First-principles data

* SiO2 on Si(001) (model 3), Si atom (bonded to 1 O at 1.64 Å and 3 Si at 2.33 to 2.35 Å; 3.0 Å from the defect's centre; 2.4 Å into the Si from the interface) at a regular Si-Si bond with added H (charge -1; 0.5 Å into the Si from the interface) in a stack: HSE06 ΔSCF (remark: atoms' shifts narrowly missed their lab check; one small model of the interface; the passivant doesn't stay bonded at the defect; the named bond stays whole, and another breaks; the frozen core made Si's shifts 12% too large in test molecules) ΔBE(Si 2p) vs. the interior mean of defect-free Si 0.19 eV